InGaZnO4 in a low-density amorphous state at 5.53 g/cm³, In atom (bonded to 5 O; to 6 O without the defect; 3.69 Å from the defect) at interstitial H (charge -1; as H on metal; nearest metals Zn at 1.7 Å, Ga at 1.8 Å, Zn at 2.2 Å, Ga at 2.9 Å and Ga at 3.1 Å) by LAK on r²SCAN geometries (remark: such values missed their lab check, which had only other elements; a learned potential made the glass; usually not the lowest form at this charge) -> C_Q(¹¹⁵In) -165 MHz